Calculated properties

r2SCAN+U gives KLiTiF5 (P4/nmm) a maximum local moment m_max of 0.66 Bohr magnetons, a saturation magnetic polarisation Js of 0.00 T and a min(E_non-FM) − EFM of -16 meV per magnetic atom.